First-principles data

A Si atom (bonded to 3 C and Cl) of intact adsorbed SiMe3Cl on bare β-Si<sub>3</sub>N<sub>4</sub> (10-10) surface (0.76 nm⁻² coverage) was studied in r2SCAN ΔSCF on r2SCAN+rVV10 geometries (remark: its lab check passed, but had no case like this; at best metastable, as a reacted form is lower), where its core-level Si 2p3/2 binding energy (from the vacuum level of the adsorbate-free surface, calibrated to one measured line) equals 107.76 eV, its core-level Si 2p3/2 binding-energy shift (relative to the substrate's own line) equals 0.37 eV, its initial-state part of the Si 2p3/2 shift (relative to the substrate's own line) equals -0.02 eV and its final-state (screening) part of the Si 2p3/2 shift (relative to the substrate's own line) equals 0.39 eV. A Si atom (in SiH; bonded to H, and to 4 Ta of the surface) of reacted SiH2Cl2 (split into SiH (on Ta), H (on Ta) and 2 × Cl (on Ta)) on uncovered (110) face of tantalum (0.81 nm⁻² coverage) was studied in r2SCAN ΔSCF on r2SCAN+rVV10 geometries (remark: its lab check passed, but had no case like this; other products may be lower), where its core-level Si 2p3/2 binding energy (from the Fermi level, calibrated to one measured line) equals 98.12 eV. Within r2SCAN ΔSCF on r2SCAN+rVV10 geometries, a surface Si atom (bonded to H, Si and 2 Ge; 1.6 Å below the adsorbate-free surface's top heavy atom) beside reacted SiHMe3 (split into C3H10OSi (with OH from the slab, with no bond to the surface) and H (on Si)) on Si0.5Ge0.5(100), with OH on each dimer's Si and H on its Ge, on alternate sides of the row (coverage 0.82 per nm²) (remark: its lab check passed, but had no case like this; one random arrangement of the alloy; other products may be lower) is found to have a core-level Si 2p3/2 binding energy (from the vacuum level of the adsorbate-free surface, calibrated to one measured line) of 103.80 eV, a core-level Si 2p3/2 binding-energy shift (relative to the substrate's own line) of 0.16 eV, an initial-state part of the Si 2p3/2 shift (relative to the substrate's own line) of -0.06 eV and a final-state (screening) part of the Si 2p3/2 shift (relative to the substrate's own line) of 0.22 eV. A Si atom (bonded to 3 Cl and Si; one of 2 alike) of intact adsorbed Si2Cl6 on bare AlN(10-10) (coverage 1.08 per nm²) was studied in r2SCAN ΔSCF on r2SCAN+rVV10 geometries (remark: its lab check passed, but had no case like this; at best metastable, as a reacted form is lower; less sure, as electrons probably drifted into a level that the hole pulls down), where its core-level Si 2p3/2 binding energy (from the vacuum level of the adsorbate-free surface, calibrated to one measured line) equals 108.78 eV. Within PBEsol ΔSCF on r2SCAN+rVV10 geometries, a Si atom (in C3H9O4Si; bonded to 2 O and C, and to O of the surface) of the adsorbed product of the step O-SiHMe(OEt)* + O3 → O-SiMe(OEt)(OOOH)* (earlier: SiHMe(OEt)2 binds at O-H and loses OEt as EtOH) on (101) surface of α-cristobalite SiO<sub>2</sub> with a single-silanol density of 4.9 nm⁻² (0.61 nm⁻² coverage) (remark: its lab check passed, but had no case like this; the product may have lower forms) is found to have a core-level Si 2p3/2 binding energy (from the vacuum level of the adsorbate-free surface, calibrated to one measured line) of 107.96 eV and a core-level Si 2p3/2 binding-energy shift (relative to the substrate's own line) of -0.44 eV. Within PBEsol ΔSCF on r2SCAN+rVV10 geometries, a surface Si atom (bonded to 4 Ni and Si, and to S of the adsorbate; level with the adsorbate-free surface's top heavy atom) beside reacted BuSH (split into C4H9S (on Si) and H (on Si)) on pristine (010) facet of Pnma NiSi (smallest lattice constant b) (0.89 nm⁻² coverage) (remark: its lab check passed, but had no case like this; the thin slab distorts; the surface is metastable, as it has a lower form; other products may be lower) is found to have a core-level Si 2p3/2 binding energy (from the Fermi level, calibrated to one measured line) of 99.76 eV and a core-level Si 2p3/2 binding-energy shift (relative to the substrate's own line) of -0.01 eV. A Si atom (bonded to 3 Cl and Si) of intact adsorbed Si2Cl6 on clean GaN(10-10) slab (1.01 nm⁻² coverage) was studied in HSE06 ΔSCF on r2SCAN+rVV10 geometries (remark: its lab check passed, but had no case like this; partly dissociated, with a bond stretched by over 18%; at best metastable, as a reacted form is lower), where its core-level Si 2p3/2 binding energy (from the vacuum level of the adsorbate-free surface, calibrated to one measured line) equals 107.84 eV. Within PBEsol ΔSCF on r2SCAN+rVV10 geometries, a Si atom (in SiH3; bonded to 3 H, and to O of the surface) of reacted SiH3Cl (split into SiH3 (on O) and Cl (on Hf)) on bare m-HfO<sub>2</sub>(-111) surface (0.76 nm⁻² coverage) (remark: its lab check passed, but had no case like this; other products may be lower) is found to have a core-level Si 2p3/2 binding energy (from the vacuum level of the adsorbate-free surface, calibrated to one measured line) of 106.48 eV.